{"formula": "B2 RuAl", "sg": "Pm-3m", "case": "Pt substituting for Al, 1 in 16", "xc": "hybrid DFT (HSE06)", "D(E) averaged from about 0.4 eV below to about 0.4 eV above EF [states/eV per atom]": 0.554}
{"formula": "FePt₂(001)", "sg": "#139", "case": "11.3 Å film", "xc": "DFT (PBEsol)", "mean nearest-neighbor separation [Å]": 2.601, "film thickness measured between the outermost atomic centers [Å]": 9.135, "minimum interatomic distance [Å]": 2.584}